Computed values

formula	space group	functional	result
Zr2W2C3	R-3m	PET-OMat-S (machine-learned potential)	shear modulus (Hill average) 107.5 GPa; Young's modulus (Hill average) 281.6 GPa; elastic constant C11 434.6 GPa; elastic constant C12 118.6 GPa; elastic constant C13 168.8 GPa; elastic constant C33 440.5 GPa
In2SeS	Imm2	PET-OMAD-S+D3(BJ) (machine-learned potential)	shear modulus (Hill average) 17.60 GPa; Young's modulus (Hill average) 45.36 GPa; Poisson's ratio (Hill average) 0.288
MnFe4Al3	P4/mmm	PET-OMat-S (machine-learned potential)	shear modulus (Hill average) 96.49 GPa; Young's modulus (Hill average) 244.4 GPa; elastic constant C11 248.0 GPa; elastic constant C12 146.5 GPa; elastic constant C13 134.7 GPa; elastic constant C33 242.0 GPa
TaRhCu4	F-43m	MACE-MPA-0 (machine-learned potential)	shear modulus (Hill average) 85.53 GPa; Young's modulus (Hill average) 224.6 GPa; elastic constant C11 321.1 GPa; elastic constant C12 139.4 GPa; elastic constant C44 82.14 GPa; highest zone-centre vibration of the computed cell 332.3 cm⁻¹
ZnHgGe2P2As2	P1	MACE-MPA-0 (machine-learned potential)	shear modulus (Hill average) 25.07 GPa; Young's modulus (Hill average) 66.73 GPa; highest zone-centre vibration of the computed cell 328.6 cm⁻¹; energy of mixing from ZnGePAs and HgGePAs in the Cc structure 1.854 meV/atom; Poisson's ratio (Hill average) 0.331; longitudinal speed of sound in a polycrystal 4.212 km/s
Mn5Co6Si	Immm	MACE-MPA-0 (machine-learned potential)	shear modulus (Hill average) 102.4 GPa; Young's modulus (Hill average) 257.2 GPa; Poisson's ratio (Hill average) 0.256; longitudinal speed of sound in a polycrystal 6.311 km/s; transverse speed of sound in a polycrystal 3.617 km/s; elastic Debye temperature 528.5 K
Cs2BiF6	P-3m1	PBEsol	shear modulus (Hill average) 9.36 GPa; Young's modulus (Hill average) 24.45 GPa; elastic constant C11 35.46 GPa; elastic constant C12 16.11 GPa; elastic constant C13 14.97 GPa; elastic constant C33 27.31 GPa
ordered AlP0.2Sb0.8	R3m	PET-OMAD-S+D3(BJ) (machine-learned potential)	shear modulus (Hill average) 28.60 GPa; Young's modulus (Hill average) 73.87 GPa; elastic constant C11 101.3 GPa; elastic constant C12 38.90 GPa; elastic constant C13 34.48 GPa; elastic constant C33 113.8 GPa